[r2SCAN meta-GGA] BaAuIn₅ (P4/mmm): density of states at the Fermi energy = 0.42 per eV per atom
[r2SCAN meta-GGA] Nb₅Cr₄Fe (P4/mmm): interband contribution to ε2 at 0.5 eV = 69, interband contribution to ε2 at 0.75 eV = 33, interband contribution to ε2 at 1 eV = 28, interband contribution to ε2 at 1.25 eV = 28, interband contribution to ε2 at 1.5 eV = 26, interband contribution to ε2 at 2 eV = 33
[r2SCAN meta-GGA] BaAg₄Si₂ (Cmmm): shear modulus = 32.2 GPa, tensile modulus = 84.6 GPa, Poisson's ratio ν = 0.31, density = 7.23 g/cc, bulk modulus B = 74.9 GPa, Ranganathan–Ostoja-Starzewski anisotropy index = 0.79
[r2SCAN with spin–orbit coupling] CsBi(SeO4)2 (R-3): spin splitting ΔEVB = 0.00 meV, valence-band linear Rashba/Dresselhaus spin-splitting coefficient = 0.00 eV Å, spin splitting ΔCB = 0.00 meV, spin-splitting parameter α of the conduction band = 0.00 eV Å